First-principles data

ordered CdSn0.25Ge0.25Si0.5N2 in P1 by PBE+D3 (remark: doubtful: it includes the strain energy of another functional's geometry) => formation energy per atom -0.24 eV atom⁻¹
Pt3Fe in P4/mmm, +2.4% biaxial strain in the (001) plane by PBE => density of electronic states g(E) within roughly 0.4 eV on either side of the Fermi level 0.987 states/eV per atom, largest atomic spin magnetic moment 3.312 μ_B, ΔE vs. the undeformed cell 12.68 meV per atom, mean in-plane normal stress in the tension-positive convention 5.183 GPa; vs experiment: unstrained Pt3Fe (phase not stated): ordered moment 3.3 μB (for Fe)
NbMoN2 in P-3m1, (10-10) in-plane biaxial strain of -1.2% by PET-MAD-S 1.6 (machine-learned potential) => ΔE vs. the undeformed cell 5.857 meV per atom, mean in-plane normal stress in the tension-positive convention -7.362 GPa
ordered Ta0.5Nb0.5NiAl2 in Cm by PBEsol => a 8.926 Å, lattice constant b 3.763 Å, lattice constant c 7.573 Å, volumetric mass density 7.189 g/cm³, avg. NN distance rNN 2.646 Å, β (conventional cell) 115.0 °